Within rev-vdW-DF2, the band of the C-H stretch of CH3 bonded to N (one mode per cell) at the reacting site after the step SiMe3(NMe2) → SiMe3* + NMe2* on bare α-quartz SiO<sub>2</sub>(0001), closed by siloxane bridges (1.4 nm² surface cell) (remark: such values missed their lab check in r2SCAN+rVV10; the product may have lower forms) is found to have a harmonic vibrational frequency of 3087 1/cm.